Computed values

Calculations on Sr$_2$CuO$_2$I (R-3m, No. 166) (ε$_{biax}$ = -1.6% in the (0001) plane) with DFT (r2SCAN) yield an energy difference ΔE with respect to the unstrained lattice of 4.329 meV per atom and a half-trace of the in-plane stress tensor (compression negative) of -1.713 GPa.
With DFT (r2SCAN), we obtain for Ni$_3$Te$_4$ (C2/m, No. 12) a mean distance between the Te site and its first-shell neighbors of 2.631 Å.
With DFT (r2SCAN), we obtain for LaCuSb$_2$O$_7$Cl (P4/mmm, No. 123) (remark: doubtful: the average over energy may be far from the value at the Fermi level itself, and can even change the other way) a near-Fermi-level density of states (DOS, window half-width ≈ 0.4 eV) of 0.112 states/eV per atom.
With rev-vdW-DF2, we obtain for In$_2$GaTe$_2$S (P4mm, No. 99) (under 2 GPa pressure) a volume per atom of 27.2 Å3/atom.